Computed values

PW91 run on LuF3 (P-3m1), (11-20) surface, 3.9 Å film finished: ionization energy = 9.07 eV
HSE06 run on WMo₃S₈ (Cm), 2D form, 2 ML (remark: doubtful) finished: ionization energy = 5.73 eV
PBEsol run on CsSrBr₃(100) (Pnma), film thickness 8.4 Å finished: ionization energy = 6.55 eV
PBE run on CdZrCSe(112̄0) (P3m1), film thickness 4.0 Å finished: ionization energy = 4.15 eV